First-principles data

At the DFT (r2SCAN) level, Ti4ON (space group I4_1md) shows an imaginary part of the interband dielectric function at 0.5 eV of 40, an imaginary part of the interband dielectric function at 0.75 eV of 31, an imaginary part of the interband dielectric function at 1 eV of 22, an imaginary part of the interband dielectric function at 1.25 eV of 21, an imaginary part of the interband dielectric function at 1.5 eV of 21 and an imaginary part of the interband dielectric function at 2 eV of 20.